At the B3LYP-D4/C-PCM level, the first transition state in the aqueous cleavage of the Si-O bond of Si(OSiH3)(OH)2-OSiH3 (a cluster model of SiO2) by water (helped by ethylenediamine) (3 further explicit waters, etchant at 1 mol/L, associative path; at this point: Si-O forms and 2 H transfers) shows a distance between the central Si and the leaving O of 1.724 Å, an imaginary frequency (absolute value) of 507 cm⁻¹, an interatomic distance r(Si-O) for the developing bond of 1.927 Å and a forming bond–leaving group bond angle of 177 degrees. According to CCSD(T)//PBE0-D3(BJ), the gas-phase reaction SeHPh → Se + C6H6 (remark: not checked against measurements; the products need a change of spin) has a ΔH‡_298K for a single step of 195.1 kJ/mol. According to DD-r2SCAN, interstitial Ge in zinc-blende SiGe (F-43m) (an ordered alloy, net spin 1 μB at charge +1 and 0 μB at charge 0, in a metastable form at charge +1) (remark: one charge is never the lowest (negative U); the same atoms are lower as another defect) has an E(0/+) - E_VBM of 0.15 eV and an E_CBM - E(0/+) of 0.94 eV. According to r2SCAN with HSE06 band edges, Pb substituting for Bi (PbBi) in Aurivillius-phase SBT (Cmc21) (chemical potentials referenced to the elemental phases) (remark: not checked against measurements) has a formation energy ΔEf with the Fermi level at the center of the bandgap of 0.57 eV and a preferred defect charge q with the electron chemical potential at mid-gap of -1 e. At the HSE06 on r2SCAN geometries level, an O atom (bonded to 2 Ga and 1 Zn; 1.92 Å from the defect) at interstitial H (charge +1; as a hydroxyl; nearest metals Ga at 2.4 Å, In at 2.7 Å, Ga at 2.8 Å, Zn at 2.9 Å and Ga at 2.9 Å) in low-density amorphous InGaZnO4 (5.53 g/cm³) (remark: such values missed their lab check; a learned potential made the glass; the sign means little, as η is near 1) shows an oxygen-17 quadrupolar coupling C_Q of -4.03 MHz. According to r2SCAN on r2SCAN+rVV10 geometries, a T-phase (P42/nmc) HfO2 (112) film with 8 layers of metal ions and vacuum on both sides (top and bottom surfaces each with 4 H2O added per 36 Å², Miller indices of the 3.6 × 3.6 × 5.2 Å cell) (remark: not checked against measurements) has an energy of the parent bulk crystal relative to the bulk monoclinic (P21/c) phase of 147.5 meV per cation. According to optB88-vdW on rev-vdW-DF2 geometries, an ordered monolayer of the carboxylic acid C19H38O2 (R-COOH → RCOO* + H*, R = octadecyl, H* on a surface anion) on bare monoclinic WO3(001) substrate (3.69 molecules/nm², 2 per cell) (remark: not checked against measurements; protons moved, so the layer isn't quite the equation's product) has a reaction energy per molecule relative to the uncoated surface and gas-phase molecules (negative = favorable) of -3.50 eV. According to LAK on r2SCAN geometries, an In atom (neighbours O at 2.06, 2.09, 2.10 and 2.18 Å; nearest metal In at 3.20 Å; 2.05 Å from the defect) at an O vacancy (charge +1; the missing O was bonded to 3 In; nearest metals In at 1.7 Å, In at 2.1 Å, In at 2.7 Å, In at 3.0 Å and In at 3.5 Å) in amorphous multicomponent oxide with In, Ga and Zn cations in a mole ratio of 10:1:1 (remark: a learned potential made the glass; the structure isn't a minimum in HSE06; this form is never the stable one in HSE06) has a site-projected s spin magnetisation (PAW sphere) of 0.009 electrons, a np↑ − np↓ within the atomic PAW sphere of 0.032 electrons and a local d spin magnetization in the PAW sphere of 0.012 electrons. According to r2SCAN+rVV10, the reaction HBr(g) → Br(surface) + 1/2 H2(g) on initially bare Au(100), after adsorbing 8.9 Br per nm² (1.34 nm² cell) (remark: this method missed its lab check; a rebuilt layer, which a real surface needn't reach) has an average reaction energy from zero to this coverage of -0.59 eV. At the DFT-HSE06 level, a Si interstitial defect (Si_i) in zincblende aluminium phosphide (remark: a lower state may be missing; this method missed its lab check) shows a lowest thermodynamically stable charge state of 0.00 e. At the rev-vdW-DF2//r2SCAN+rVV10 level, the reaction SiH3CH3(g) → SiH2CH3* + H* (dissociative adsorption; SiH2CH3 goes to the Ge atom and H to the Si atom) at the two atoms of one dimer (bare Si and bare Ge) on clean (2×1)-reconstructed Si0.75Ge0.25(001) under −1.0% epitaxial strain, matched to Si (slab model with a 2.36 nm² lateral cell) (remark: r2SCAN+rVV10 missed its lab check on barriers; one random arrangement of the alloy) shows an energy barrier measured from the adsorbed state of 0.56 eV, a transition-state energy relative to the separated reactants of -0.01 eV, a reverse barrier of 1.69 eV and an overall energy barrier (largest rise from any state to a later one) of 0.56 eV. According to rev-vdW-DF2, Ni(dmap)2 adsorbed on Ni/Si-terminated NiSi(111) (dmap: 1-dimethylamino-2-propoxide) (remark: this method missed its lab check on binding energies; some starts fell apart, so it may be short-lived) has an adsorption free energy in the harmonic approximation at 200 °C and 10 Pa of -1.11 eV, an adsorption free energy in the harmonic approximation at 300 °C and 10 Pa of -0.82 eV and an adsorption free energy in the harmonic approximation at 400 °C and 10 Pa of -0.53 eV. According to r2SCAN+rVV10, wurtzite GaN co-doped with Ca (33.3% of cation sites) and Ta (16.7% of cation sites) (fully relaxed, single Ga24Ca16Ta8N48 SQS) has an average Born effective charge of N perpendicular to the c axis of -2.77 e and a Z*33(N), mean, with axis 3 along c of -2.80 e. According to B2GP-PLYP-D3(BJ)//ωB97X-D3(BJ), the gas-phase dissociative ionization e⁻ + GeCl(OH)2 → GeCl(OH)⁺ + OH + 2 e⁻ (remark: not checked against measurements) has a thermochemical threshold at 0 K of 12.04 eV. At the rev-vdW-DF2 level, adsorbed layer of C atoms on Al/Rh-terminated RhAl(110) (slab area 1.01 × 10⁻¹⁴ cm² per cell) shows a surface work function at 1.0 adsorbates/nm² of 5.03 eV, a layer-averaged Bader charge of the adsorbates at a surface density of 1.0 nm⁻² of -1.64 e, a surface work function at 4.0 adsorbates/nm² of 5.01 eV, a layer-averaged Bader charge of the adsorbates at a surface density of 4.0 nm⁻² of -1.17 e, a surface work function at 5.9 adsorbates/nm² of 5.36 eV and a layer-averaged Bader charge of the adsorbates at a surface density of 5.9 nm⁻² of -1.14 e. According to r2SCAN-D4//ωB97X-D3(BJ), the gas-phase ion-pair formation e⁻ + Fe(C4H6)(CO)2 → Fe(CO)2⁻ + 1,3-C4H6⁺ + e⁻ (ligand: butadiene) (remark: not checked against measurements; a ground state's spin is unsure) has a thermochemical threshold at 0 K of 10.03 eV. At the DFT-HSE06 level, Cl substituting for C (ClC) in 4H-silicon carbide (4H polytype, charge 0, spin 1/2, on the hexagonal site of C, about Cs symmetry, nucleus: Si with 3 C at 1.83 Å, 1 Cl at 2.51 Å and 3 Si at 2.63 to 2.64 Å, with the most spin) shows a Voronoi spin population of the atom of 0.334 electrons, a l = 0 projected spin population in the atom's PAW sphere of 0.018 electrons, a Np↑ − Np↓ in the atom's PAW sphere of 0.136 electrons and a d-projected spin magnetization within the atom's PAW sphere of 0.016 electrons. At the HSE06-D3(BJ)//r2SCAN+rVV10 level, the etch step *Al + *OH + HF(g) + HF(g) → *Al-F + HF(g) + H2O(g) (HF turning OH into H2O, with a second HF as the proton's relay) on amorphous Al2O3 (7.2 OH/nm²) (periodic surface cell, 1.11 nm² in area) (remark: not checked against measurements; one patch of a glass that a learned potential made; other bonds change too; the surface is metastable, as it has a lower form) shows an energy barrier from the adsorbed state of 0.49 eV. According to transition-state theory on rev-vdW-DF2//r2SCAN+rVV10, the reaction C5H14NSi* + H2O → SiMe3(NMe2) + OH* at a full inhibitor layer of (dimethylamino)trimethylsilane (bound by SiMe3(NMe2) → SiC5H14N* + ½ H2; 2.0 per nm²) on Mo(110) (clean surface) (1.54 nm² surface unit cell, gas-phase pressure of 10 Pa) (remark: r2SCAN+rVV10 missed its lab check on layers' densities and losses; includes a rearrangement of the surface) has an Arrhenius activation energy for reaction from the adsorbed state (250 °C) of 0.41 eV and a log10 k_fwd (k_fwd in s⁻¹, adsorbed reactant) at 250 °C of 8.7. At the RPBE//rev-vdW-DF2 level, an adlayer of atomic F on Si-terminated MnP-type RhSi(011) (axes b < a < c) (1.58 nm² cell) (remark: not checked against measurements; the surface itself rearranges; may be far too high, as forms that rebuild the surface were set aside) shows a mean reaction energy per adsorbate for forming the adlayer from F2(g), at 12.6 nm⁻² of -3.31 eV, a mean reaction energy per adsorbate for forming the adlayer from F2(g), at 17.7 nm⁻² of -3.03 eV and a mean reaction energy per adsorbate for forming the adlayer from F2(g), at 18.9 nm⁻² of -2.96 eV. At the rev-vdW-DF2//r2SCAN+rVV10 level, the etch step (*Si)2SiF2 + H2O(g) → (*Si)SiF2(OH) + *SiH (H2O breaking the Si-Si back bond; once the site has reacted with 1 F2) on Si(111) with a monolayer of F (one on each outermost Si atom) (simulation box with 1.15 nm² in-plane area) (remark: r2SCAN+rVV10 missed its lab check on barriers; a higher saddle may lie on the way; an adsorbed atom starts beneath the surface; the saddle covers only a later part of the step) shows an activation energy Ea with respect to the adsorbed reactant state of 0.87 eV, a transition-state energy relative to the separated reactants of 0.55 eV and an overall energy barrier (largest rise from any state to a later one) of 0.87 eV. According to DD-RSH-CAM, a B interstitial defect (B_i) in cubic scandia (remark: a lower state may be missing; a charge may not be stable; the host's gap may be too wide; this method missed its lab check) has an E(0/+) - E_VBM of 5.59 eV, an E_CBM - E(0/+) of 1.68 eV, an E(−/0) - E_VBM of 5.79 eV and an E_CBM - E(−/0) of 1.49 eV. According to r2SCAN+rVV10, the reaction Si-H + HF → Si-F + H2 of one molecule with one Si-H bond in amorphous hydrogenated silicon nitride (SiN:H) with 20 atomic percent hydrogen (simulation cell Si44N62H26) (local geometry of one 1.48 Å bond selected for an energetically low transition state: target Si 1.48 Å from its H and 1.71, 1.76 and 1.79 Å from its three N, outgoing H linked to 1 Si) (remark: the glass is a bond-switching model) has a zero-point shift in the energy of the molecular precursor state at the bond (free gas and empty glass as reference) of 0.05 eV and a ZPVE correction to the reaction energy (free molecule and guest-free glass as reactants, by-product released to the gas phase) of -0.15 eV. At the HSE06 (partly with r2SCAN force constants) + T-matrix and Boltzmann transport level, Cr substituting for In (CrIn) in bixbyite indium(III) oxide (Ia-3) (C2-symmetric In site, charge +1, 2 unpaired electrons, no free-carrier scattering, 1e20 defects/cm³) (remark: the same calculation in r2SCAN missed its lab check on dopants that give free carriers; the defect's scattering is probably a little low; leaves out scattering by the defect's spin or reorientation) shows an average rate of phonon scattering by defects at 0.5 THz from bond-stiffness changes alone of 0.0077 ns⁻¹, an average rate of phonon scattering by defects at 1 THz from bond-stiffness changes alone of 0.15 ns⁻¹, an average rate of phonon scattering by defects at 1.5 THz from bond-stiffness changes alone of 0.87 ns⁻¹, an average rate of phonon scattering by defects at 2 THz from bond-stiffness changes alone of 3.4 ns⁻¹, an average rate of phonon scattering by defects at 3 THz from bond-stiffness changes alone of 30 ns⁻¹ and an average rate of phonon scattering by defects at 4 THz from bond-stiffness changes alone of 45 ns⁻¹. At the DFT-r2SCAN level, a S substitutional (SGe) in germanium-I (zero net charge) (remark: rough, as its electronic state depends on the k-points; sensitive to a small gap between the defect's levels) shows a k_stretch(S–Ge) for the nearest Ge of 2.1 eV/Å² and a k_stretch(S–Ge) for the 2nd–4th closest Ge atoms to S of 0.9 eV/Å². According to harmonic transition-state theory on RPBE//rev-vdW-DF2, CHCHCHCHCCHC* → CCHCHCHCCHC* + H* on Rh(111) has a log10 of the rate constant of the forward reaction in s⁻¹ at 200 °C of 9.0, a log10 of the rate constant of the forward reaction in s⁻¹ at 300 °C of 9.7, a log10 of the rate constant of the forward reaction in s⁻¹ at 400 °C of 10.3 and a log10 of the site-normalized backward rate constant in s⁻¹ at unit coverages, 300 °C of 7.8. According to DD-PBE0 on HSE06 geometries, C substituting for O (CO) in cubic magnesia (Fm-3m) (charge +2, spin 1, about C2v symmetry) (remark: this charge is never the stable one) has a total spin population on the C atoms of 1.35 electrons, a total spin population on the Mg atoms of 0.22 electrons and a total spin population on the O atoms of 0.43 electrons. At the B2GP-PLYP-D3(BJ)//ωB97X-D3(BJ) level, the gas-phase dissociative ionization e⁻ + GeCl2(NMe2) → GeCl2 + NMe2⁺ + 2 e⁻ (remark: not checked against measurements; a ground state's spin is unsure; the ion is taken intact, though it has a lower isomer) shows a thermochemical threshold at 0 K of 10.12 eV. According to scalar-relativistic r2SCAN, an isolated pair of neutral C and Mn atoms (lowest electronic state found) has an energy of the highest occupied orbital at an internuclear distance of 0.8 Å of -2.36 eV, an energy of the highest occupied orbital at an internuclear distance of 0.9 Å of -3.61 eV, an energy of the highest occupied orbital at an internuclear distance of 1 Å of -3.87 eV, an energy of the highest occupied orbital at an internuclear distance of 1.1 Å of -4.16 eV, an energy of the highest occupied orbital at an internuclear distance of 1.2 Å of -4.44 eV and an energy of the highest occupied orbital at an internuclear distance of 1.3 Å of -4.69 eV. According to scalar-relativistic MP2, an isolated neutral Zr–Sb atom pair (state: lowest found, energy reference: free atoms) (remark: not checked against measurements) has an interaction energy at a separation of 0.9 Å of 374.5 eV, an interaction energy at a separation of 1 Å of 243.5 eV, an interaction energy at a separation of 1.1 Å of 162.9 eV, an interaction energy at a separation of 1.2 Å of 110.4 eV, an interaction energy at a separation of 1.3 Å of 74.47 eV and an interaction energy at a separation of 1.4 Å of 50.07 eV. At the r2SCAN-D4//ωB97X-D3(BJ) level, the gas-phase dissociative electron attachment e⁻ + SnBr2 → SnBr⁻ + Br (remark: not checked against measurements) shows a thermochemical threshold at 0 K of 1.92 eV. According to ωB97M-V//ωB97X-D3(BJ), the gas-phase dissociative ionization e⁻ + CH2CHO → CH2=C=O⁺ + H + 2 e⁻ (parent molecule: vinoxy radical) (remark: not checked against measurements) has a thermochemical threshold at 0 K of 11.03 eV.